Computed values

| compound | functional | result |
|---|---|---|
| +1 charge state of ClV with tin and germanium in one side position each and tin in a back position in 3C-SiC strained by (+2, +2, −2)% | Our DFT code (PBE, 216 sites) | axial zero-field splitting (ZFS) constant D 796.5 MHz; a_iso(¹³C) at C1 79.9 MHz; anisotropic component b of the hyperfine interaction with ¹³C at C1 19.4 MHz |
| NV⁻ defect with two side carbon atoms in cubic SiC strained by (+2, +0.6, 0)% | PBE spin-spin tensor | axial zero-field splitting (ZFS) constant D 1418 MHz; zero-field splitting parameter E 606 MHz |
| NV⁻ + 3 Si(cap) in a diamond host with lattice strain (+1.2%, +1.2%, 0%) | VASP (HSE06) | axial zero-field splitting (ZFS) constant D 2735 MHz; zero-field splitting parameter E 6.04 MHz; a_iso(¹³C) at C1 97.0 MHz; anisotropic component b of the hyperfine interaction with ¹³C at C1 28.2 MHz |